Simulation summary

Within r2SCAN, interstitial O in cubic Y2O3 in Ia-3 (net spin 0 μB at charge 0 and 1 μB at charge -1, in a metastable form at charge 0) (remark: one charge is never the lowest (negative U); one vibration describes it poorly; such barriers missed their lab check, and real ones can be far lower) is found to have an E$_b$,n (classical, CC diagram, q = 0 before capture) of 0.06 eV.
Within HSE06 on r2SCAN geometries, an O atom (bonded to 1 Ga and 3 Zn; 2.82 Å from the defect) at interstitial H (charge -1; as H on metal; nearest metals Zn at 1.6 Å, Zn at 1.7 Å, Zn at 2.5 Å, Zn at 3.0 Å and Ga at 3.0 Å) in a-GaZnO (Ga:Zn = 1:5) (remark: such values missed their lab check; a learned potential made the glass; usually not the lowest form at this charge; includes a lasting rearrangement of the glass) is found to have a ¹⁷O quadrupole coupling C_Q (eQV_zz/h) of 2.92 MHz.
Within PBE0-D3(BJ)/SMD//B3LYP-D4, the aqueous cleavage of the Ti-O bond of Ti(OH)3-OTi(OH)3 (a cluster model of TiO2) by water (2 further explicit waters, in pure water, hydrolysis) (remark: this method missed its lab check; includes the metal's uptake of water; the metal may hold too few waters; forms with a further bridge, which can be much lower, were left out) is found to have a G$_{rel}$ of the reactant complex (RC) at 25 °C, with the infinitely separated reactants set to zero of 11.5 kJ/mol, a transition-state Gibbs energy with respect to the separated reactants (Ti–O scission, 25 °C) of 52.0 kJ/mol and a relative Gibbs energy of the post-reaction complex (25 °C, separated reactants as zero) of 40.1 kJ/mol.
Within DD-RSH-CAM, a P atom occupying a Li lattice site (PLi) in ferroelectric LiNbO$_3$ in R3c is found to have a trap depth E$_c$ − E$_t$ (2+/1+) of 1.07 eV and a trap depth E$_c$ − E$_t$ (1+/0) of 0.23 eV.
A Na atom occupying an Al lattice site (NaAl) in sapphire (Al$_2$O$_3$) (charge +1, spin 3/2, about C3 symmetry, nucleus: Al with 6 O at 1.83 to 2.00 Å, 1.86 Å from the atom with the most spin, mean of 3 alike) was studied in HSE06 (remark: the ground state is unsure), where its N↑ − N↓ in the atom's Voronoi cell equals -0.004 electrons, its s contribution to the site's PAW-sphere spin magnetisation equals -0.002 electrons and its atomic p spin population ρ$_p$ (PAW sphere) equals -0.004 electrons.
An O atom (bonded to 2 Ga and 1 Zn; 1.97 Å from the defect) at interstitial H (charge +1; as a hydroxyl; nearest metals Ga at 2.4 Å, Zn at 2.4 Å, Ga at 2.6 Å, Ga at 3.1 Å and Ga at 3.3 Å) in a-GaZnO (Ga:Zn = 2:1) was studied in r2SCAN (remark: not checked against measurements; a learned potential made the glass; without the cell's charged background, about 0.2 eV higher per unit of positive charge; with the core hole its sign may differ), where its initial-state oxygen 1s core-electron binding energy minus its mean value in the film without defects equals 0.50 eV and its initial-state ΔBE(O 1s) vs. the same atom without the defect equals 0.25 eV.
polar Pca2₁ Hf$_{0.75}$Zr$_{0.25}$O$_2$ containing Sr on 3.12% of cation sites together with compensating O-site vacancies on 1.56% of O sites (zero pressure, single Hf$_{23}$Zr$_8$SrO$_{63}$ SQS realization, uniform (no nucleation or domain walls) switching via Pbcm with through-plane O displacement past the cations) was studied in HSE06 on r2SCAN+rVV10 geometries (remark: not checked against measurements), where its barrier height for polarization switching equals 181.7 meV per formula unit.
Within HSE06 on r2SCAN geometries, an O atom (bonded to 1 In and 3 Zn; 3.20 Å from the defect) at an O vacancy (charge 0; the missing O was bonded to 1 In and 2 Zn; nearest metals In at 1.3 Å, Zn at 1.7 Å, Zn at 2.7 Å, Zn at 2.8 Å and Zn at 3.2 Å) in a-In–Ga–Zn–O with cation ratio In:Ga:Zn = 5:1:6 (remark: such values missed their lab check; a learned potential made the glass; includes a lasting rearrangement of the glass) is found to have a ¹⁷O quadrupole coupling C_Q (eQV_zz/h) of 2.38 MHz.
An O atom (bonded to 4 Zn; 3.36 Å from the defect) at an O vacancy (charge 0; the missing O was bonded to 4 Zn; nearest metals Zn at 1.6 Å, Zn at 1.7 Å, Zn at 1.8 Å, Zn at 2.0 Å and Zn at 3.4 Å) in a-InZnO (In:Zn = 1:5) was studied in r2SCAN (remark: not checked against measurements; a learned potential made the glass; with the core hole its sign may differ), where its initial-state oxygen 1s core-electron binding energy minus its mean value in the film without defects equals -0.02 eV and its initial-state ΔBE(O 1s) vs. the same atom without the defect equals 0.01 eV.
A Ta atom occupying a Cd lattice site (TaCd) in Mg$_3$CdTe$_4$ in P-43m (alloy with ordered site occupancies) was studied in HSE06 (remark: spin-orbit coupling matters here, and is left out; less sure for a partly filled d or f shell; a charge may not be stable; the host's gap may be too narrow), where its trap level E$_t$ − E$_v$ (3+/2+) equals 0.10 eV and its trap depth E$_c$ − E$_t$ (3+/2+) equals 2.65 eV.
the step cyclo[C(CH$_3$)(SiI)CHCHCHCH]* → (C5H4CH3)* + SiI* on Si-terminated HfSi(210) (axes b < c < a) was studied in r2SCAN+rVV10//rev-vdW-DF2 (remark: the same calculation in rev-vdW-DF2 missed its lab check), where its activation barrier relative to the adsorbed reactant equals 0.67 eV.
Within r2SCAN with HSE06 band edges, Cu on Al's site in YAG (Y3Al5O12) in Ia-3d (on the 16a site with 6 O neighbours at a mean 1.92 Å) (remark: this method missed its lab check on levels) is found to have a zero-phonon transition energy for electron capture by the q = 0 defect of 3.21 eV, a Franck–Condon relaxation energy on electron trapping by the 0 charge state of 1.01 eV, a mean phonon energy of the q → q − 1 electron-capture transition with q = 0 of 73 meV, a lower-bound Huang-Rhys factor for capture of an electron by the defect with charge 0 of 13.9, a classical barrier for nonradiative electron capture in the 0 charge state of 1.20 eV and an emission FWHM at 300 K for electron capture in charge state 0 of 0.68 eV.
the reaction SiH3Cl* → SiH2Cl* + H* on Co/Si-terminated CoSi(100) precovered with 13.7 Si per nm² (1.17 nm² cell) was studied in RPBE//rev-vdW-DF2 (remark: not checked against measurements), where its surface reaction energy ΔE, each adsorbate in its own cell equals -1.22 eV.
Within RPBE//rev-vdW-DF2, CH$_3$OH* → CH$_2$OH* + H* on Mo(110) already carrying 10.7 × 10¹⁴ O adatoms/cm² (surface cell area 1.12 nm²) (remark: not checked against measurements; the layer rearranges into a lower form than its reference; the layer has a lower arrangement that the search missed) is found to have a surface reaction energy ΔE, each adsorbate in its own cell of 0.37 eV.
A Ga atom (bonded to 4 O; 3.73 Å from the defect) at an O vacancy holding one H (charge +1; as H on metal; the missing O was bonded to 1 Ga and 2 Zn; nearest metals Ga at 1.8 Å, Zn at 1.9 Å, Zn at 2.6 Å, Zn at 3.4 Å and Ga at 3.4 Å) in amorphous Ga-Zn oxide (Ga:Zn = 1:2) was studied in r2SCAN (remark: not checked against measurements; a learned potential made the glass; without the cell's charged background, about 0.2 eV higher per unit of positive charge; with the core hole its sign may differ), where its initial-state gallium 1s core-electron binding energy minus its mean value in the film without defects equals 0.08 eV and its initial-state ΔBE(Ga 1s) vs. the same atom without the defect equals 0.09 eV.
Within PBEsol on HSE06 geometries, the F–B complex (FO–BSi) in zircon-type HfSiO$_4$ (charge +1, spin 1/2, about Cs symmetry, nucleus: O with 1 Si at 1.63 Å and 2 Hf at 2.09 to 2.34 Å, 2.85 Å from the atom with the most spin, mean of 2 alike) (remark: the sign means little, as η is near 1) is found to have a C$_Q$(¹⁷O) of 2.44 MHz.